Computed values

HSE06 gives LaScRhSi2 (I-4m2) (remark: doubtful: it includes the strain energy of another functional's geometry) an E_f of -1.04 eV per atom. WC predicts that Ti₃MoSi₄ (Cmc2₁) (remark: doubtful: it includes the strain energy of another functional's geometry) has an E_f of -0.70 eV per atom. LDA gives Ni2Si (P-62m) an E_f of -0.66 eV per atom. When Ni2Si (anti-PbCl2 type, low-temperature form, Pnma) is measured, the formation enthalpy is -132 kJ/mol (298 K). PET-MAD-S 1.6+D3(BJ) (machine-learned potential) gives CdZn3S3Te (Cm) an E_f of -0.80 eV per atom. PET-OMat-S (machine-learned potential) predicts that Au₂Cu₃ (I4/mmm) has an E_f of -0.05 eV per atom. r2SCAN predicts that CoMg₈ (P-62m) has an E_f of 0.11 eV per atom. BLYP predicts that CsLiCuAgBr4 (C2) has an E_f of -1.29 eV per atom. PBEsol predicts that LiFeTi₂O₆ (R3) (remark: not the ground state) has an E_f of -2.51 eV per atom.